First-principles data

r²SCAN ΔSCF on r²SCAN+rVV10 geometries predicts that a Ga atom (in C2H5Ga; bonded to C, and to 3 Ir of the surface) of reacted GaEt3 (split into C2H5Ga (on Ir) and 2 × C2H5 (on Ir)) on bare Ir(111) (coverage 0.98 per nm²) (remark: its lab check passed, but had no case like this; its calibration, in a metal, may not carry over; other products may be lower) has a binding energy of the Ga 2p3/2 photoemission line (zero at the Fermi level, calibrated using one measured line) of 1116.06 eV.
r²SCAN ΔSCF on r²SCAN+rVV10 geometries predicts that a surface Ga atom (bonded to 4 O, and to O of the adsorbate; 1.9 Å below the adsorbate-free surface's top heavy atom) beside the adsorbed product of the step OH* + EtOH → OEt* + H2O on hydroxylated β-Ga2O3(010), with 5.8 terminal OH and 5.8 bridging OH per nm² (coverage 0.73 per nm²) (remark: its lab check passed, but had no case like this; its calibration, in a metal, may not carry over; the product may have lower forms) has a binding energy Eb of the gallium 2p3/2 level with respect to the vacuum level of the surface without adsorbates (calibrated to one measured line) of 1122.57 eV.